First-principles data

At the r2SCAN+rVV10 level, a surface Si atom (bonded to 3 N, and to F of the adsorbate; 1.5 Å below the adsorbate-free surface's top heavy atom) beside reacted MoF6 (split into F5H2MoN (with NH2 from the slab, with no bond to the surface) and F (on Si)) on β-Si3N4(0001) with 6.0 NH2 and 6.0 NH per nm² (coverage 0.67 per nm²) (remark: other products may be lower) shows a minimum Si–N bond length of 1.69 Å, a longest Si–N bond length of 1.71 Å and a distance from surface Si to the bonded F atom of the adsorbate of 1.60 Å.